Computed values

Ra2VCl6 [P21/c]; r²SCAN+U+rVV10 shifted to the HSE06 gap; lowest photon energy with direct absorption coefficient α_dir ≥ 1 μm⁻¹: 4.61 eV; theoretical blueshift of the absorption onset from the bandgap: 0.84 eV; lowest photon energy with direct absorption coefficient α_dir ≥ 10 μm⁻¹: 6.91 eV; 589 nm absorption coefficient due to k-conserving transitions: 0.00 per μm; ideal solar cell efficiency for a 0.5 μm thick absorber with direct absorption only: 0.0 %
CuNpO2(TeO3)2 [P-1]; r²SCAN+rVV10 shifted to the HSE06 gap; long-wavelength index of refraction: 2.17; high-frequency dielectric constant ε∞: 4.72; real refractive index (589 nm): 2.27; optical anisotropy Δn in the long-wavelength limit: 0.293; double refraction for 589 nm light: 0.331; constringence: 15
monoclinic Ca2Zn2Ga [C2/m]; r2SCAN meta-GGA; volume: 23 A^3/atom
orthorhombic Rb2NiCo2S4 [Fmmm]; r2SCAN meta-GGA; mh* along a: 5.9 m0; hole mass along the b-axis: 25 m0
orthorhombic AgCuZrS3 [Pnma]; HSE06 hybrid DFT; theoretical band-gap energy: 1.4 eV
monoclinic Ca2CuAu [P2_1/m]; r2SCAN meta-GGA; average atomic basin volume of calcium from Bader analysis: 15.5 Å3; average atomic basin volume of copper from Bader analysis: 29.2 Å3; average atomic basin volume of gold from Bader analysis: 37.7 Å3
rhombohedral NiTe6O13 [R-3]; HSE06 hybrid DFT; highest Ni on-site moment magnitude within atom-centered spheres: 1.74 μ_B
monoclinic C5H5ClNO4Re [P2_1/c]; r²SCAN+rVV10; size of the Re NMR quadrupolar coupling CQ: 188 MHz; highest nuclear quadrupole resonance frequency of rhenium: 52.1 MHz; principal component of the electric field gradient at the chlorine site: 37.0 ×10²¹ V/m²; Cl-site field-gradient asymmetry parameter: 0.17; size of the Cl NMR quadrupolar coupling CQ: 73.0 MHz; highest nuclear quadrupole resonance frequency of chlorine: 36.7 MHz